With PBEsol, we obtain for NiCo2Si6 (P-3m1) (at p = 6 GPa) a cell volume per atom of 12.2 Å3/atom. With PBE, we obtain for Al2ScInN4 (P3m1) a cell volume per atom of 12.9 Å3/atom.